First-principles data

amorphous In-Ga-Zn oxide (In:Ga:Zn = 1:2:1), O atom (neighbours Ga at 1.85 Å (which has 4 O), Ga at 2.03 Å (5 O), In at 2.21 Å (4 O); 3.55 Å from the defect) at an O vacancy with one H 3.4 Å away (charge 0; as H on metal; the missing O was bonded to 1 In, 2 Ga and 1 Zn; the metals nearest to the vacant site are In at 1.8 Å, Zn at 2.0 Å, Ga at 2.5 Å, Ga at 3.2 Å and Ga at 3.3 Å) / DFT (r2SCAN) (remark: a learned potential made the glass; this form is never the stable one in HSE06) / net s spin on the atom (in its PAW sphere): 0.004 electrons / net p spin on the atom (in its PAW sphere): 0.054 electrons
amorphous multicomponent oxide with In, Ga and Zn cations in a mole ratio of 4:2:3, O atom (neighbours Ga at 1.93 Å (which has 5 O), Zn at 1.94 Å (4 O), Ga at 2.03 Å (5 O), In at 2.29 Å (4 O); 3.26 Å from the defect) at an O vacancy holding one H (charge 0; as H on metal; the missing O was bonded to 3 In; nearest metals In at 2.1 Å, In at 2.2 Å, In at 2.3 Å, Ga at 3.0 Å and Zn at 3.4 Å) / LAK on r2SCAN geometries (remark: a learned potential made the glass; it may ionize in a larger cell; this form is never the stable one in HSE06) / net s spin on the atom (in its PAW sphere): 0.014 electrons / net p spin on the atom (in its PAW sphere): 0.063 electrons